{"compound": "amorphous InGaZnO4 of low density (4.75 g/cm³)", "system": "O atom (bonded to 3 In and 1 Zn; 2.71 Å from the defect) at an O vacancy (charge 0; the missing O was bonded to 3 In; nearest metals In at 1.8 Å, In at 1.9 Å, In at 2.3 Å, Ga at 3.2 Å and Zn at 3.6 Å)", "method": "r2SCAN meta-GGA", "remark": "such values missed their lab check; a learned potential made the glass; the sign means little, as η is near 1", "quadrupole coupling C_Q of ¹⁷O [MHz]": 1.97, "field-gradient asymmetry η": 0.91}